compound & symmetry & system & functional & remark & result & lab value \\
\hline
wurtzite SiGe & P6$_3$mc & (11-20) plane strained biaxially by +1.2% & Tersoff (force field) & - & strain-induced change in total energy 3.496 meV atom⁻¹; average in-plane stress (tensile positive) 2.154 GPa & - \\
gallium vanadium arsenide Ga$_3$V$_2$As$_3$ & R32 & - & DFT (PBEsol) & - & crystal density 6.936 g/cc; average nearest-neighbor distance ⟨d$_{NN}$⟩ 2.565 Å; lattice parameter along the a axis 6.511 Å; unit-cell parameter c 10.48 Å; average nearest-neighbor distance at the 14-coordinate Ga site 3.027 Å & - \\
silicon(IV) oxide & I4/mcm & - & RPBE & - & electron band mass 0.47 mₑ & SiO2 (amorphous): electron mass = 0.5 m_e (film, tunnelling effective mass, thermally grown thin oxide, Fowler-Nordheim tunnelling) \\
AlB$_5$N$_4$P$_2$ & Amm2 & - & HSE06@PBE & - & calculated E$_{gap}$ 1.25 eV & - \\
CsRbAgSbCl$_6$ & F-43m & - & TPSS & - & electron band mass 0.36 mₑ & - \\
barium zirconium titanium oxide Ba$_2$ZrTiO$_6$ & P4mm & - & PBEsol+U & doubtful: it includes the strain energy of another functional's geometry & relative energy vs. the P4/mmm polymorph 0.89 meV atom⁻¹ & - \\
zirconium platinum silicide ZrPtSi$_2$ & Pmn2$_1$ & - & DFT (PBEsol) & - & DOS near E$_F$ (about ±0.2 eV) 0.277 states/eV per atom & - \\
MgCuO2 & P-6m2 & - & DFT (PBE) & - & DOS near E$_F$ (about ±0.2 eV) 0.468 states/eV per atom; average band velocity magnitude at E$_F$ 2.855 10⁵ m/s & - \\